Calculated properties

When Al2O3 (C2/m) is measured, the band gap is 7.4 eV (θ). According to PBEsol, theta-Al$_2$O$_3$ has a computed bandgap energy of 4.5 eV.
Measurements on unstrained CoSbS (phase not stated) find a band gap of 0.69 eV (from high-temperature resistivity, resistivity Arrhenius fit). At the PBE0 level, CoSbS in P2$_1$3 (-1.6% biaxial strain in the (001) plane) shows a computed bandgap energy of 1.9 eV.